Calculations on pentakis(dimethylamido)tantalum adsorbed on a full inhibitor layer of bis(dimethylamino)dimethylsilane (bound by SiMe2(NMe2)2 + H* → SiC4H12N* + C2H7N; 2.1 per nm²) on amorphous SiO2 surface with an OH density of 4.1 nm⁻² (A = 1.45 nm² per cell) with r2SCAN+rVV10 (remark: not checked against measurements; one patch of a glass that a learned potential made; the slab has a lower form) yield a molecular adsorption energy (negative if bound) of -0.82 eV.